Calculated properties

Formula	System	Theory	Remark	E_elec(products) − E_elec(reactants) [eV]	ΔrG at 200 °C, pi = 1 bar for every gas [eV]	ΔrG at 300 °C, pi = 1 bar for every gas [eV]	ΔrG at 400 °C, pi = 1 bar for every gas [eV]
reaction MoHCp(CO)3(g) + 1/4 CH3CH2OH(g) → Mo(s) + 13/8 CH2CHCCH(g) + 1/4 CH3CHO(g) + 3/2 CO2(g)	-	r²SCAN+rVV10//rev-vdW-DF2	this method missed its lab check, putting depositions too far uphill	3.24	1.52	1.18	0.83
reaction Ru(CH2CHCHCH2)(PhEt)(g) + 24 H2O(g) → Ru(s) + 12 CO2(g) + 32 H2(g)	PhEt: ethylbenzene	rev-vdW-DF2	this method missed its lab check, putting depositions too far uphill	10.72	-4.57	-6.59	-8.69
the reaction Rh(CH2CHCH2)(CO)2(g) + 4 O2(g) → Rh(s) + 5 CO2(g) + 5/2 H2(g)	-	optB88-vdW//rev-vdW-DF2	this method missed its lab check, putting depositions too far uphill	-17.16	-18.48	-18.69	-18.92